Simulation summary

Task: estimate the rVV10 result for a neutral native Sn interstitial (Sn_{i}) in tin molybdenum telluride SnMoTe4 (P-6m2) (vs. pure elements, 24 atoms/cell) (remark: doubtful).
Answer: defect formation energy 0.40 eV

Task: estimate the DFT-r2SCAN result for neutral antisite Sb on the Pd sublattice (SbPd) (site 3 of 3) in calcium palladium antimonide Ca2Pd3Sb4 (I4/mmm) (vs. pure elements, 36 atoms/cell).
Answer: defect formation energy 2.49 eV

Q: What does DFT-r2SCAN give for neutral antisite In on the Ga sublattice (InGa) (site 1 of 3) in scandium indium gallium nitride ScIn2Ga3N6 (Cm) (vs. pure elements, 36 atoms/cell)?
A: The defect formation energy is 1.11 eV.

Q: What does DFT-HSE06 give for a neutral La-on-Fe antisite (7-fold site) in LaFe3Ge2 (P63/mmc) (36-atom cell, from the pure elements) (remark: doubtful: it includes the strain energy of another functional's geometry)?
A: The defect formation energy is 2.94 eV.

Task: estimate the DFT-PBEsol result for a neutral C monovacancy (v_{C}) (site 1 of 6) in VSiC2 (P3m1) (vs. pure elements, 48 atoms/cell).
Answer: defect formation energy 0.95 eV

Q: What does r2SCAN+SOC give for neutral antisite Pt on the Mo sublattice (PtMo) in W2Mo2Ir3Pt intermetallic (Pmm2) (vs. pure elements, 32 atoms/cell) (remark: doubtful: it includes the strain energy of another functional's geometry)?
A: The defect formation energy is 0.48 eV.

Task: estimate the PET-OMat-S (machine-learned potential) result for a neutral Pd monovacancy (VPd) in MgPd3In3 intermetallic (R-3m) (vs. pure elements, 28 atoms/cell).
Answer: defect formation energy 1.15 eV

Q: What does rVV10 give for neutral antisite Te on the Sb sublattice (TeSb) (site 2 of 3) in ScSbSeTe2 (P1) (vs. pure elements, 30 atoms/cell)?
A: The defect formation energy is 0.97 eV.

Q: What does PET-OMat-S (machine-learned potential) give for a neutral Ni vacancy (site 5 of 5) in Fe3PtNi8 (P2/m) (24-atom cell, from the pure elements)?
A: The defect formation energy is 1.64 eV.

Task: estimate the DFT-r2SCAN result for a neutral Ge monovacancy (VGe) in lanthanum rhodium germanide La2Rh3Ge (P6_3/mmc) (vs. pure elements, 36 atoms/cell).
Answer: defect formation energy 2.43 eV

Q: What does DFT-PBEsol give for a neutral Co monovacancy (VCo) (next to 7 Co, 1 Cu and 4 Ni) in Co6Ni3Cu intermetallic (Amm2) (vs. pure elements, 30 atoms/cell)?
A: The defect formation energy is 1.82 eV.

Task: estimate the DFT-r2SCAN result for a neutral In monovacancy (VIn) (site 1 of 2) in In2CdGeO6 (R3) (vs. pure elements, 40 atoms/cell).
Answer: defect formation energy 8.54 eV

Task: estimate the DFT-PBEsol result for a neutral O monovacancy (VO) (site 4 of 12) in PdBaI4O12 (P1) (vs. pure elements, 36 atoms/cell).
Answer: defect formation energy 1.84 eV

Q: What does r2SCAN+D4 give for a neutral Hg vacancy (site 4 of 4) in Hg2Zn2SeTe3 (Pm) (32-atom cell, from the pure elements) (remark: doubtful)?
A: The defect formation energy is 1.15 eV.

Q: What does rev-vdW-DF2 give for neutral O at an interstitial site (O_{i}) in tin silicide Sn3Si5 (Pm) (supercell of 32 atoms, under tin-rich conditions) (remark: doubtful: it includes the strain energy of another functional's geometry)?
A: The defect formation energy is -2.85 eV.

Q: What does DFT-r2SCAN give for neutral antisite Y on the Pt sublattice (YPt) (site 2 of 5) in yttrium platinum phosphide Y2Pt8P (Cm) (vs. pure elements, 33 atoms/cell)?
A: The defect formation energy is 0.95 eV.